First-principles data

r2SCAN run on Al at the Σ9 (111)/(-1-15)[1-10] asymmetric tilt grain boundary in fcc Cu, substituting for Cu, 1.0 solute atoms per nm² (remark: a lower structure may exist) finished: closest Al-Cu approach = 2.54 Å, net Bader charge of the Al solute atom = 1.51 e, segregation-induced normal expansion of the grain boundary, relative to the undecorated boundary = 0.03 Å